First-principles data

At the r2SCAN+rVV10 shifted to the HSE06 gap level, C2H4AlCl4Cu in Pna2_1 shows a refractive index at long wavelengths of 1.68, an electronic permittivity of 2.83, a refractive index at 589 nm of 1.71, a birefringence at long wavelengths of 0.047, a birefringence at 589 nm of 0.053 and a Abbe number of 44.